When Ga<sub>5</sub>RuZr (P4/mmm) is calculated with DFT (r2SCAN), the ΔH<sub>f</sub> is -0.47 eV atom⁻¹.
We ran r2SCAN+U on TiMoP<sub>3</sub>O<sub>12</sub> (R3c) and found that its mean atomic volume is 13.6 A^3/atom.
We ran r2SCAN+U shifted to the HSE06 gap on MnYbF<sub>5</sub> (C2/c) and found that its calculated onset energy in excess of the band gap E<sub>g</sub> is 0.01 eV, its photon energy at which the direct absorption coefficient reaches 10 μm⁻¹ is 2.32 eV, its direct absorption coefficient at 589 nm is 0.00 per μm and its maximum theoretical PV efficiency for a 0.5-micrometer-thick absorber (direct absorption only) is 15.8 %.
When AuRbH<sub>3</sub> (I4/mmm) is calculated with DFT (r2SCAN), the ΔH<sub>f</sub> is -0.24 eV atom⁻¹.
We ran r2SCAN+U on Co<sub>4</sub>SrO<sub>8</sub> (C2/m) and found that its electron effective mass is 5.60 m0.
We ran r2SCAN+rVV10 on CdYCsS<sub>3</sub> (Cmcm) and found that its ΔH<sub>f</sub> is -1.70 eV atom⁻¹.
When Au<sub>3</sub>Yb (Pmmn) is calculated with DFT (r2SCAN), the ytterbium 5d occupation number per atom is 2.2, the DOS-weighted average of E − E<sub>F</sub> over occupied Yb 5d states is -3.67 eV, the ytterbium 4f occupation number per atom is 13.6, the DOS-weighted average of E − E<sub>F</sub> over occupied Yb 4f states is -0.61 eV, the gold 5d occupation number per atom is 9.7 and the DOS-weighted average of E − E<sub>F</sub> over occupied Au 5d states is -4.49 eV.
When BiAuAg<sub>2</sub> (P4/mmm) is calculated with DFT (r2SCAN), the mean atomic volume is 20.4 A^3/atom.